First-principles data

Ti2NbVS8 (Pmmm) (+3% shear strain between [010] and [100]) was studied in PBE, where its mean nearest-neighbour distance equals 2.365 Å, its shortest S nearest-neighbour distance equals 2.319 Å and its maximum distance from S to its first-shell neighbors equals 2.547 Å.
A freestanding sheet of Mg4I5Br3 (+3% biaxial strain in its plane) was studied in PBE, where its mean nearest-neighbour distance equals 2.843 Å, its thickness d from the bottommost to the topmost atom equals 3.381 Å, its shortest Mg nearest-neighbour distance equals 2.748 Å and its maximum distance from Mg to its first-shell neighbors equals 2.975 Å.
K3As (potassium arsenide) (Fm-3m) (+2% biaxial strain in the (110) plane, other dimensions held) was studied in PBEsol, where its mean nearest-neighbour distance equals 3.497 Å, its shortest K nearest-neighbour distance equals 3.493 Å and its maximum distance from K to its first-shell neighbors equals 3.557 Å.
Within PBE, YbSi (Cmcm) (+3% biaxial strain in the (100) plane, other dimensions held) is found to have a mean nearest-neighbour distance of 2.799 Å, a shortest Yb nearest-neighbour distance of 3.107 Å and a maximum distance from Yb to its first-shell neighbors of 3.993 Å.
Within PBE+D3(BJ), a freestanding sheet of W2Mo2STe7 (+1.5% biaxial strain in its plane) is found to have a mean nearest-neighbour distance of 2.665 Å, a thickness d from the bottommost to the topmost atom of 10.51 Å, a shortest S nearest-neighbour distance of 2.391 Å and a maximum distance from S to its first-shell neighbors of 2.407 Å.
Ga3P2As (Imm2) (on the lattice of In3P2As) was studied in PBE, where its mean nearest-neighbour distance equals 2.585 Å and its average nearest-neighbor distance at the 4-coordinate Ga site equals 2.613 Å.
Within PBE, C2SiN4 (Cc) (+1.5% shear strain between [010] and [001]) is found to have a mean nearest-neighbour distance of 1.451 Å, a shortest N nearest-neighbour distance of 1.302 Å and a maximum distance from N to its first-shell neighbors of 1.579 Å.
Zn7SSe6 (Imm2) (+2.4% uniaxial strain along [100], other dimensions held) was studied in PBEsol, where its mean nearest-neighbour distance equals 2.421 Å, its shortest S nearest-neighbour distance equals 2.343 Å and its maximum distance from S to its first-shell neighbors equals 2.391 Å.
Ga4AlP2As3 (R3m) (-2.25% biaxial strain in the (0001) plane, other dimensions held) was studied in PBEsol, where its mean nearest-neighbour distance equals 2.363 Å, its shortest Ga nearest-neighbour distance equals 2.334 Å and its maximum distance from Ga to its first-shell neighbors equals 2.431 Å.
Within r2SCAN, Hf2ZrNiSi4 (Pm) (+2% uniaxial strain along [010], other dimensions held) is found to have a mean nearest-neighbour distance of 2.494 Å, a shortest Si nearest-neighbour distance of 2.293 Å and a maximum distance from Si to its first-shell neighbors of 3.080 Å.
A freestanding sheet of ZrTiSe4 (+0.5% biaxial strain in its plane) was studied in PBEsol, where its mean nearest-neighbour distance equals 2.578 Å, its thickness d from the bottommost to the topmost atom equals 3.165 Å, its shortest Ti nearest-neighbour distance equals 2.562 Å and its maximum distance from Ti to its first-shell neighbors equals 2.564 Å.
Within PBE, Ga2NAs (P3m1) (+1% biaxial strain in the (10-10) plane, other dimensions held) is found to have a mean nearest-neighbour distance of 2.126 Å, a shortest Ga nearest-neighbour distance of 1.981 Å and a maximum distance from Ga to its first-shell neighbors of 2.180 Å.